Calculations on the (100) surface of BaInGa2Ge [C2] (4.8 Å film) with hybrid DFT (HSE06) (remark: doubtful) yield an electronic density of states near the Fermi level (within about 0.2 eV) of 0.746 states/eV per atom.

With DFT (r2SCAN), we obtain for CsRbAg6TeS3 [Cm] a hole conductivity effective mass (directional harmonic mean) of 0.615 m0, a VRH shear modulus G of 6.47 GPa, a polycrystalline Young's modulus (Hill) of 16.64 GPa, an excess enthalpy over a mechanical mixture of C2/m CsRbAg6Te4 and C2/m CsRbAg6S4 of 2.030 meV per atom, an isotropic Poisson ratio (VRH) of 0.287 and a longitudinal acoustic velocity (polycrystalline average) of 2.145 km s⁻¹.

Calculations on Cd3Zn3Te4Se2 [Cm, No. 8] with PET-OMat-S (machine-learned potential) yield a heat of formation of -0.50 eV atom⁻¹.

Calculations on the (100) CaNiSb2 surface [P4/nmm, No. 129] (8.6 Å thick layer) with r2SCAN+rVV10 (remark: doubtful) yield an electronic density of states near the Fermi level (within about 0.2 eV) of 0.331 states/eV per atom.

With N12, we obtain for the (100) Sc5Bi4Te surface [I4/m, No. 87] (9.3 Å thick layer) (remark: doubtful: it includes the strain energy of another functional's geometry) a surface formation energy of 0.65 J/m2.

With r2SCAN+rVV10, we obtain for the (100) FeCoPtNi surface [I-4m2, No. 119] (5.5 Å thick layer) an electron work function of 4.83 eV.

With TASK, we obtain for a sheet of Au2BrI [P4_2cm, No. 101] (4 ML) an electron effective mass of 1.21 m0.

Calculations on a (110) film of TaPt (~9 Å thick ({11-22} of the parent hexagonal lattice), outermost Pt replaced by Pd) with DFT (PBEsol) yield an electron work function of 4.41 eV.

Calculations on Pb4SnS4Se [Cm, No. 8] with DFT (PBEsol) yield a wavenumber of the lowest-lying optical phonon at the Brillouin zone centre (negative if imaginary) of 39.00 1/cm.

Calculations on a neutral Sr vacancy in rock-salt SrS [Fm-3m] (32-atom cell) with DFT (r2SCAN) (remark: doubtful: the moment doesn't fit the electron count, so bands are partly filled on this k-mesh) yield a total spin moment per cell of 1.811 μ_B and a maximum local spin moment of 0.212 μ_B.

With DFT (r2SCAN), we obtain for the (101) Ti4Ru5Sn surface [P4/mmm, No. 123] (9.0 Å thick layer) a surface formation energy of 2.77 J/m2.

Calculations on NaLiV2Se4 [C2/m, No. 12] with HSE12 yield a calculated band gap of 0.63 eV.

With r2SCAN+D3(BJ), we obtain for the (100) Mg2Ga2Al3 surface [C2/m, No. 12] (14.2 Å thick layer) an electron work function of 4.02 eV.

With DFT (r2SCAN), we obtain for Zn incorporated on the As sublattice in Sr5BiAs2 [Fmmm, No. 69] (site fraction 1/8) an energy of substitution of 3.57 eV.

With SevenNet-0 (machine-learned potential), we obtain for Li2BaGeO4 [I-42m, No. 121] a heat of formation of -2.22 eV atom⁻¹.

Calculations on a neutral Rh vacancy (next to 2 Pt, 6 Rh and 4 V) in VRh2Pt [Ama2] (32-atom cell, from the pure elements) with hybrid DFT (HSE06) (remark: doubtful: it includes the strain energy of another functional's geometry) yield a formation energy E_f of 2.30 eV.

With DFT (LDA), we obtain for a (110) film of TiNb (~10 Å thick, outermost Nb replaced by Ga) an electron work function of 3.95 eV.

With DFT (PBEsol), we obtain for Pd incorporated on the Be sublattice in orthorhombic beryllium silicon nitride [Pna2_1, No. 33] (site fraction 1/8) a total spin moment per cell of 2 μ_B and a maximum local spin moment of 0.854 μ_B.

With DFT (r2SCAN), we obtain for W4Os8GaSn3 [I4/mmm] an electronic density of states near the Fermi level (within about 0.4 eV) of 0.666 states/eV per atom.

Calculations on the (11-20) Mg2CdZnSe4 surface [P3m1, No. 156] (10.4 Å thick layer) with mBEEF yield a calculated minimum direct energy gap of 2.617 eV.

With r2SCAN+D3(BJ)-ATM+SOC, we obtain for the (10-11) surface of BaCa2P2 [P-3m1] (14.5 Å film) (remark: doubtful: it includes the strain energy of another functional's geometry) a surface formation energy of 0.60 J/m2.

With r2SCAN+rVV10, we obtain for Ni8ZnSi2 [Immm, No. 71] an electronic density of states near the Fermi level (within about 0.4 eV) of 0.770 states/eV per atom.

With DFT (r2SCAN), we obtain for Fe incorporated on the Ni sublattice (6-fold site) in HfNiAl [P-62m, No. 189] (site fraction 1/9) an electronic density of states near the Fermi level (within about 0.4 eV) of 0.492 states/eV per atom.

With BEEF-vdW, we obtain for the (100) TiTa2Si2 surface [P4/mbm, No. 127] (13.2 Å thick layer) an electron work function of 4.49 eV.